DFT (PBEsol) predicts that the migration of a substitutional Mo impurity atom into a neighboring V_Al in aluminum (Al) (Fm-3m) (2.83 Å hop along (0, 0.5, 0.5) in fractional coordinates) (remark: not checked against measurements) has a saddle-point energy relative to the initial state of 1.98 eV. PBE0-D3(BJ)//ωB97X-D3(BJ) gives the gas-phase formation of Nb(SiH3)(CH3)3Cl and HCl from Nb(CH3)3Cl2 and SiH4 by silylation (remark: not checked against measurements) an enthalpic barrier at 298 K from infinitely separated reactants along the singlet reaction path of 151.6 kJ/mol. hybrid DFT (HSE06) predicts that substitutional point defect Mo_B in an unsupported h-BN monolayer (remark: depends on the cell's size; a lower bound, as the guest's own compounds aren't counted; not checked against measurements) has a formation energy of the neutral defect, B-rich, relative to body-centred cubic Mo of 6.60 eV and a formation energy of the neutral defect, N-rich, relative to body-centred cubic Mo of 3.93 eV. hybrid DFT (HSE06) predicts that RhGe4 (P3121) (r2SCAN structure) has an average Fermi velocity of 4.00 ×10⁵ m/s. RPBE predicts that substitutional Cl on Al sites at the RuAl(110)/TaN(0001) interface (WC-type TaN, Ta-terminated) (1 solute per 1.51 nm², 6:10 surface unit cell match, twist angle 24.7°, TaN strain 1.6% and -0.5%) (remark: the same calculation in r2SCAN missed its lab check; an idealized interface, with no sites tried inside the TaN; the conductor would break within itself first) has a Rice-Wang change in work of separation per solute atom, solute on the RuAl fracture surface (negative if embrittling) of -2.23 eV. r2SCAN+rVV10 gives TiO2 anatase (epitaxial (100) film, 0% in-plane biaxial strain, I41/amd symmetry) (remark: not checked against measurements) an O-projected weight of the valence band edge of 0.97 and a fraction of Ti character at the bottom of the conduction band of 0.98. DFT-LDA predicts that a 3-layer stack of WSi2N4 in AbBcBbA CaAbAaC AcCbCcA stacking (anion positions in capital letters, lowest atomic plane first) (remark: not checked against measurements) has an a (constrained to the monolayer lattice constant aML) of 2.885 Å, an electrostatic potential difference (vacuum above minus vacuum below) of -139.6 mV and an out-of-plane dipole moment per unit area P_2D (positive upward) of -1.236 pC/m. ωB97M-V//ωB97X-D3(BJ) predicts that gaseous RhCp(N2) (name: (cyclopentadienyl)(dinitrogen)rhodium) (remark: a ground state's spin is unsure) has a ground-state spin multiplicity (2S + 1) of 3. HSE06 ΔSCF on r2SCAN geometries gives a Zn atom (with a share of the trapped electrons; neighbours O at 1.85, 2.08 and 2.13 Å; nearest metal In at 2.53 Å; 4.87 Å from the defect) at interstitial H (charge -1; as a hydroxyl; nearest metals Zn at 2.1 Å, Ga at 2.3 Å, Ga at 2.5 Å, In at 2.9 Å and In at 3.2 Å) in amorphous InGaZnO4 cooled from the melt at 270 K/ps (remark: not checked against measurements; a learned potential made the glass; metals trap two of the electrons, and in HSE06 such forms are almost never as stable as charge +1; includes a lasting rearrangement of the glass; without the cell's charged background, about 0.2 eV higher per unit of positive charge) a Zn 2p core-level binding energy shift relative to the Zn average in the defect-free film of 0.36 eV. PBEsol on rescaled r2SCAN geometries predicts that a freestanding 1.89 nm thick membrane with (111) surface orientation, made of scandium trialuminide (Al3Sc) (Pm-3m) (8-atomic-layer slab, ordered N adsorption on the top side at a coverage of 3.5 × 10¹⁴ atoms/cm²) has a DOS(EF) normalised by the number of atoms in the conductor of 0.341 states/(eV atom). rev-vdW-DF2 predicts that Ru(CH2C(CH)CH2) adsorbed on Al-terminated RuAl(100) precovered with 1.9 tmm per nm² (1.07 nm² cell, tmm: trimethylenemethane) (remark: this method missed its lab check on clean surfaces) has an energy of formation from Ru(s), CH4(g) and H2(g) of 4.77 eV and a coverage-induced change in adsorption energy from the clean surface (positive if weaker) of -0.18 eV. r2SCAN+rVV10 gives the reaction Hf(NMe2)4 → Hf(NMe2)3* + NMe2* (Hf(NMe2)4 = tetrakis(dimethylamido)hafnium) at a full inhibitor layer of ethanol (bound by EtOH + OH* → C2H5O* + H2O; 5.6 per nm²), less one molecule per cell, on Cu2O(100) with 5.6 bridging OH/nm² (model of native copper oxide) (lateral cell area: 1.43 nm²) (remark: an unconfirmed saddle) a r‡(Hf–O) for the reacting atoms of 2.28 Å, a r‡(N–Cu) for the reacting atoms of 2.49 Å and a r‡(Hf–N) for the reacting atoms of 2.24 Å.